According to PBEsol on HSE06 geometries, the Ru_Ga defect in gallium nitride (charge 0, spin 1/2, about Cs symmetry, nucleus: Ga with 4 N at 1.93 to 1.96 Å, 6.39 Å from the atom with the most spin, mean of 2 alike) (remark: the isotropic part lacks core polarization) has an A_iso(⁶⁹Ga) of 25.2 MHz and a dipolar hyperfine coupling T(⁶⁹Ga) (A∥ = A_iso + 2T) of 0.61 MHz.
At the DD-PBE0 on HSE06 geometries level, a nearest-neighbor In_Ga–Li_Ga pair in monoclinic gallium oxide (charge -1, spin 1/2, on the Ga site with 4 O at a mean 1.84 Å and the Ga site with 6 O at a mean 2.00 Å, about C1 symmetry, nucleus: Ga with 6 O at 1.84 to 2.12 Å, 4.21 Å from the atom with the most spin) (remark: the isotropic part lacks core polarization) shows an A_iso(⁶⁹Ga) of -6.54 MHz and a dipolar hyperfine coupling T(⁶⁹Ga) (A∥ = A_iso + 2T) of 0.36 MHz.
According to PBEsol on HSE06 geometries, a nearest-neighbor Sn_Ga–v_As pair in gallium arsenide (charge +1, spin 1/2, about Cs symmetry, nucleus: Ga with 4 As at 2.45 to 2.47 Å, 4.15 Å from the atom with the most spin) (remark: this charge is never the stable one; the isotropic part lacks core polarization) has an A_iso(⁶⁹Ga) of 144 MHz and a dipolar hyperfine coupling T(⁶⁹Ga) (A∥ = A_iso + 2T) of 4.90 MHz.
According to DD-PBE0 on HSE06 geometries, a nearest-neighbor Zn_Ga–v_P pair in gallium phosphide (charge +1, spin 1/2, about C3v symmetry, nucleus: Ga with 4 P at 2.36 to 2.39 Å, 3.68 Å from the atom with the most spin, mean of 6 alike) (remark: this charge is never the stable one; the isotropic part lacks core polarization) has an A_iso(⁶⁹Ga) of 31.5 MHz and a dipolar hyperfine coupling T(⁶⁹Ga) (A∥ = A_iso + 2T) of 1.75 MHz.